DFT results

Cu₃SrGe₂ [P6₃/mmc], neutral Va_Ge, 36 atoms/cell by HSE => electronic density of states near the Fermi level (within about 0.4 eV) 0.341 states/eV per atom